Calculated properties

According to r²SCAN+D3(BJ), V substituting for Ge in GeS2 [P42/nmc] (1 in 8) has a substitution energy of -1.20 eV.